Calculations on Hf3Rh4 (R-3) with DFT-r2SCAN yield a mean Bader basin volume (Hf) of 12.8 Å³ and a mean Bader basin volume (Rh) of 19.5 Å³.
Calculations on Rb$_{3}$CuS$_{2}$ (R$\bar{3}$c) with DFT-r2SCAN yield a r2SCAN gap without the coupling of 2.34 eV.
Calculations on HfFe4Al (F-43m) with DFT-r2SCAN yield a shear modulus of 80.0 GPa, a Young's modulus of 200 GPa, a Poisson ratio of 0.25, a density of 8.88 g/cm³, a hydrostatic bulk modulus of 136 GPa and a universal anisotropy index of 0.29.
With DFT-r2SCAN, we obtain for Pd$_{2}$CuGe (Cmcm) a bulk modulus of 161 GPa.